Calculated properties

compound; case; method; remark; Gibbs adsorption energy within the harmonic approximation at 200 °C and 10 Pa [eV]; Gibbs adsorption energy within the harmonic approximation at 300 °C and 10 Pa [eV]; Gibbs adsorption energy within the harmonic approximation at 400 °C and 10 Pa [eV]
TaBr4 adsorbed on the (10-12) facet of TaSi2 with Si as the terminating layer; -; rev-vdW-DF2; this method missed its lab check on binding energies; -1.64; -1.35; -1.06
CH2CCHCCH on the Si-terminated PtSi(011) surface (axes b < a < c); -; RPBE//rev-vdW-DF2; the same calculation in rev-vdW-DF2 missed its lab check on binding energies; -0.96; -0.67; -0.37
ZnI2/Cu(111); -; RPBE//rev-vdW-DF2; "the same calculation in rev-vdW-DF2 missed its lab check on binding energies; an adsorbate has partly split; close to its periodic image, so may depend on the cell's size; some starts fell apart, so it may be short-lived"; 0.66; 0.90; 1.13
CH3F/Co(0001); -; r2SCAN+rVV10//rev-vdW-DF2; the same calculation in rev-vdW-DF2 missed its lab check on binding energies; 0.67; 0.87; 1.05
SiF2 adsorbed on C49 TiSi2(021) with Si termination (a < c < b setting); -; rev-vdW-DF2; this method missed its lab check on binding energies; -0.61; -0.36; -0.11
O2 on tetragonal MoSi2(112) with Si termination; -; rev-vdW-DF2; "this method missed its lab check on binding energies; the surface itself rearranges; some starts fell apart, so it may be short-lived"; -1.11; -0.87; -0.62
AlH2(iPr-amd) adsorbed on Al/Co-terminated CoAl(110); iPr-amd: N,N'-diisopropylacetamidinate; rev-vdW-DF2; this method missed its lab check on binding energies; -2.50; -2.21; -1.92
atomic bromine adsorbed on molybdenum (110); -; RPBE//rev-vdW-DF2; the same calculation in rev-vdW-DF2 missed its lab check on binding energies; -2.44; -2.23; -2.02
C2H4/Rh(111); -; optB88-vdW//rev-vdW-DF2; the same calculation in rev-vdW-DF2 missed its lab check on binding energies; -0.06; 0.18; 0.41
Si2H6 adsorbed on Sc/Si-terminated ScSi(010) (axes c < a < b); -; RPBE//rev-vdW-DF2; the same calculation in rev-vdW-DF2 missed its lab check on binding energies; 0.28; 0.55; 0.82
CH2CHI/Pt(111); -; rev-vdW-DF2; this method missed its lab check on binding energies; -0.83; -0.55; -0.27
iPr-dad adsorbed on Si-terminated NiSi2(111); iPr-dad: 1,4-diisopropyl-1,4-diazabutadiene; optB88-vdW//rev-vdW-DF2; the same calculation in rev-vdW-DF2 missed its lab check on binding energies; -1.30; -1.00; -0.69
CH2CNH adsorbed on Si-terminated IrSi(011) (axes b < a < c); -; rev-vdW-DF2; this method missed its lab check on binding energies; -1.04; -0.75; -0.46
SiO adsorption on Si-terminated MnP-type RhSi(011), axes ordered b < a < c; -; rev-vdW-DF2; this method missed its lab check on binding energies; -1.74; -1.49; -1.24
HCHO adsorbed on the (110) facet of Al3Ti with Al as the terminating layer; -; optB88-vdW//rev-vdW-DF2; the same calculation in rev-vdW-DF2 missed its lab check on binding energies; -0.38; -0.12; 0.14
WOCl/W(110); -; rev-vdW-DF2; this method missed its lab check on binding energies; -5.15; -4.85; -4.55